formula & space group & system & functional & average nearest-neighbor distance [Å] & slab thickness d between the centres of the outermost atoms [Å] & min. internuclear distance [Å] \\
\hline
Ag$_{4}$In(10$\bar{1}$1) & R$\bar{3}$m & 7.7 Å film & r2SCAN meta-GGA & 2.831 & 6.296 & 2.815 \\